DFT results

* Li2V(AsO4)(CO3) in P21/m: DFT (r2SCAN) energy above hull (E_hull) 80 meV per atom, cohesive energy E_c 5.11 eV atom⁻¹, density ρ 3.15 g cm⁻³